Al2SbAs (space group P-4m2), (112) surface, ending in Al over AlSbAs, from the bulk band edges
functional: r2SCAN+rVV10
electron affinity: 4.13 eV

Sr3Fe2O5Cl2(001) (space group I4/mmm), Cl termination above Sr, from the bulk band edges
functional: DFT-HSE06
electron affinity: 2.99 eV

KNbF6 (space group P42/mcm), (102) surface, ending in F over F and F, from the bulk band edges
functional: DFT-HSE06
electron affinity: 3.59 eV

ordered GeTe0.25Se0.75(010) (space group Pmn21), Ge termination above GeTeSe, from the bulk band edges
functional: DFT-HSE06
electron affinity: 3.67 eV

MgHf2O5(001) (space group Cmcm), MgO termination above O, from the bulk band edges
functional: DFT-HSE06
electron affinity: 0.24 eV

Eu2GeB2O8(100) (space group Pbcn), O termination above B, from the bulk band edges
functional: DFT-r2SCAN
electron affinity: 6.37 eV

La6WO12(11-20) (space group R-3), La termination above O, from the bulk band edges
functional: DFT-r2SCAN
electron affinity: 0.33 eV

Ca5Ge3O11(100) (space group P-1), 2 O termination above Ca (out of CaGe), Ge (out of CaGe) and 2 O, from the bulk band edges
functional: DFT-r2SCAN
electron affinity: 2.13 eV

ordered Hf0.25Ti0.75O2(010) (space group P-1), O termination above O, O, O and Hf, from the bulk band edges
functional: DFT-r2SCAN
electron affinity: 4.77 eV

TlMnAs3S6 (space group P31c), (10-10) surface, ending in half a plane of S over S, As, Tl, As, S, 2 S, As, S, 2 Mn, S, As, 2 S, S, As, Tl, As, S, 2 S and S, from the bulk band edges
functional: DFT-HSE06
electron affinity: 3.50 eV

Ca2InOsO6(001) (space group P21/c), 2 O termination above InOs, from the bulk band edges
functional: DFT-r2SCAN
electron affinity: 3.87 eV

Al2Te5(10-1) (space group C2/m), a half-occupied layer of Te termination above Te and Te, from the bulk band edges
functional: DFT-HSE06
electron affinity: 3.63 eV

Zr2Sb2S7 (space group Imm2), (010) surface, ending in S over Sb and 2 S, from the bulk band edges
functional: DFT-HSE06
electron affinity: 4.83 eV

CaFeO2Cl(001) (space group C2/m), Cl termination above Ca, from the bulk band edges
functional: r2SCAN+U
electron affinity: 3.52 eV

MgCoP4O12 (space group C2/c), (001) surface, ending in O over O and O, from the bulk band edges
functional: DFT-HSE06
electron affinity: 4.24 eV

Sr6Ni5O15(10-11) (space group R32), SrO termination above Ni, from the bulk band edges
functional: r2SCAN+U
electron affinity: 3.20 eV